First-principles data

| Compound | Space group | Case | Functional | Remark | Result |
|---|---|---|---|---|---|
| hydroxylated (001) face of anatase-phase TiO$_2$ bearing 4.7 terminal OH groups per square nanometer | - | C atom (bonded to H, O and C) of intact adsorbed MeCHO, coverage 0.78 × 10¹⁴ cm⁻² | r2SCAN on r2SCAN+rVV10 geometries | the real surface's full reconstruction is left out; at best metastable, as a reacted form is lower | ground-state Bader charge of C 0.94 e |
| clean GaP(110) | - | etch step (*F)(*PH)GaF2 → the surface without it + GaF3(g) (GaF3 leaving; once the site has reacted with 3 HF), 1.25 nm² surface cell | r2SCAN+rVV10 | it's only for a move to another site; the saddle may be that of another motion | interatomic Ga-P distance in the activated complex (bond cleaved by the reaction) 2.64 angstrom; interatomic F-Ga distance in the activated complex (bond cleaved by the reaction) 3.49 angstrom; lower limit of the imaginary vibrational frequency at the transition state 32 cm-1 |
| O vacancy with added NH near the interface of amorphous Al$_2$O$_3$ on amorphous SiO$_2$ | - | in the amorphous Al$_2$O$_3$, 1.2 Å away from interface 1 | HSE06 | one site in one model; shallow levels aren't counted; the passivant doesn't stay bonded at the defect; the defect moves or rebonds away from this site; a more oxidized form may be more stable; a charge that is stable in HSE06 wasn't tried in r2SCAN | thermodynamically stable charge state with E$_F$ at the valence band maximum of amorphous Al$_2$O$_3$ 6 e; stable charge state with the Fermi level at the conduction band minimum of a-Al$_2$O$_3$ 0.00 e |
| zircon-type HfSiO$_4$ | - | N at the O position adjacent to B at the Si position, most stable geometry for each charge state | HSE06 | the pair may not be bound; not checked against measurements | (2−/−) double acceptor level above the valence band 3.55 eV; linear pressure coefficient of ε(-1/-2) − E$_{VBM}$ 14 meV/GPa; rate of change with pressure of E$_C$ − E$_T$ for the (-1/-2) level 11 meV/GPa |
| gaseous TiCp2Cl2 | - | name: dichlorobis(cyclopentadienyl)titanium | G0W0@ωB97X-D3(BJ)//ωB97X-D3(BJ) | not checked against measurements | binding energy of occupied level 1, counted from the highest, with levels of like energy grouped 8.5 eV; binding energy of occupied level 2, counted from the highest, with levels of like energy grouped 8.9 eV; binding energy of occupied level 3, counted from the highest, with levels of like energy grouped 9.2 eV; binding energy of occupied level 4, counted from the highest, with levels of like energy grouped 10.0 eV; binding energy of occupied level 5, counted from the highest, with levels of like energy grouped 10.3 eV; binding energy of occupied level 6, counted from the highest, with levels of like energy grouped 10.8 eV |
| reaction Al(N(CH3)2)2(iPr-amd)* → Al(N(CH3)2)(iPr-amd)* + N(CH3)2* on Al/Cu-terminated θ-CuAl2(101) | - | iPr-amd: N,N'-diisopropylacetamidinate | rev-vdW-DF2 | - | length of the breaking Al-N bond in the transition state 2.68 angstrom; magnitude of the imaginary vibrational wavenumber at the saddle point, slab kept rigid 70 cm-1; Bader charge on the adsorbate in the transition state (net) -0.48 e; change in forward activation energy on including zero-point energy -0.03 eV |
| (10-10) surface of AlN with one NH$_2$ group bonded to each outermost aluminum and one hydrogen atom to each outermost nitrogen | - | band of the bend of NH bonded to three Al (2 modes per cell) at the reacting site after the step N-H* + Hf(NEtMe)4 → N-Hf(NEtMe)3* + HNEtMe, cell area 0.9 nm² | r2SCAN+rVV10 | not checked against measurements; noisy force constants; the product may have lower forms | infrared intensity I$_⊥$ (per cell, field perpendicular to the surface plane) 0.3 km/mol |
| layered hexagonal (held flat) Al0.75Sc0.25N with C on 4.17% of the anion sites and O on 4.17% of the anion sites | - | stress-free, Al$_{36}$Sc$_{12}$C$_2$N$_{44}$O$_2$ SQS supercell, one configuration | LDA | not checked against measurements | cell parameter a 3.367 angstrom; c-axis lattice parameter 4.245 angstrom |
| clean MgO(100) | - | reaction NH3 → NH2* + H* (dissociative adsorption), 1.41 nm² surface cell | HSE06-D3(BJ)//r2SCAN+rVV10 | r2SCAN+rVV10 missed its lab check on barriers; the products lie above the transition state; the saddle covers only part of the step; the saddle may be that of another motion | activation barrier from the start of the path 0.03 eV; ΔE‡ measured from the infinitely separated reactants -0.33 eV |
| atomic nitrogen on the stepped (211) surface of rhodium | - | least strongly bound atom of the N adlayer (9.9 nm⁻², 7 per cell), lowest-energy site, other adatoms remaining on the surface | rev-vdW-DF2 | metastable, as a structure with two adatoms bonded lies lower | height of N relative to the top atomic plane of the clean surface -0.25 angstrom; shortest d(N–Rh) 1.92 angstrom; distance from N to its nearest N neighbor in the adlayer 2.71 angstrom; partial charge on N from Bader analysis -0.71 e |
| W | Pm-3n, cubic | A15 phase, under uniaxial tensile stress along [100] | PBEsol | the same calculation in r2SCAN missed its lab check; in r2SCAN an instability sets in before the peak | ideal strength in tension (first peak of the true stress vs. strain curve) 49.4 GPa |
| non-crystalline In-Zn oxide of metal composition In:Zn = 1:1 | - | Zn atom (bonded to 4 O; 3.08 Å from the defect) at an O vacancy holding one H (charge +1; as H on metal; the missing O was bonded to 1 In and 3 Zn; nearest metals In at 1.8 Å, Zn at 2.1 Å, Zn at 2.3 Å, Zn at 3.1 Å and Zn at 3.3 Å) | r2SCAN | not checked against measurements; a learned potential made the glass; includes a lasting rearrangement of the glass; without the cell's charged background, about 0.2 eV higher per unit of positive charge; with the core hole its sign may differ | ΔE$_B$(Zn 1s, initial state) with respect to the pristine-film Zn average 0.50 eV; initial-state Zn 1s core-level binding energy shift relative to the same atom in the defect-free structure 0.35 eV |
| Nb$_5$B$_6$ | Cmmm, orthorhombic | cell chosen so that a < b | PBEsol | not checked against measurements | product of bulk resistivity and electron mean free path for current along a, with constant mean free path 11.4 ×10⁻¹⁶ Ω m²; product of bulk resistivity and electron mean free path for current along b, with constant mean free path 12.1 ×10⁻¹⁶ Ω m²; ρ₀λ product along c (constant mean free path approximation) 13.7 ×10⁻¹⁶ Ω m²; orientation-averaged ρ₀λ figure of merit in the constant-mean-free-path approximation 12.3 ×10⁻¹⁶ Ω m² |
| CaF$_2$ | Fm-3m, cubic | La at the Ca position adjacent to La at the Ca position, most stable geometry for each charge state | DD-r2SCAN | the spin is unsure; not checked against measurements | (0/+) donor level above the valence band 10.32 eV; linear pressure coefficient of ε(+1/0) − E$_{VBM}$ 14 meV/GPa; rate of change with pressure of E$_C$ − E$_T$ for the (+1/0) level 57 meV/GPa |
| amorphous In-Ga-Zn oxide (In:Ga:Zn = 1:3:6) | - | Zn atom (bonded to 4 O; 3.18 Å from the defect) at interstitial H (charge -1; as a hydroxyl; nearest metals Zn at 2.5 Å, Ga at 2.5 Å, Zn at 2.5 Å, Ga at 2.7 Å and Zn at 3.0 Å) | HSE06 on r2SCAN geometries | such values missed their lab check; a learned potential made the glass; metals trap two of the electrons, and in HSE06 such forms are almost never as stable as charge +1; includes a lasting rearrangement of the glass | ⁶⁷Zn NQCC (C_Q) 34.7 MHz |
| amorphous In-Ga-Zn-O (In:Ga:Zn = 1:4:1) | - | O atom (bonded to 1 In and 2 Ga; 3.71 Å from the defect) at interstitial H (charge +1; as a hydroxyl; nearest metals Ga at 2.4 Å, Ga at 2.4 Å, Zn at 2.4 Å, Ga at 2.8 Å and Zn at 3.1 Å) | r2SCAN | such values missed their lab check; a learned potential made the glass | C_Q (e²qQ/h) of ¹⁷O 5.71 MHz; asymmetry parameter η of the electric field gradient tensor 0.22 |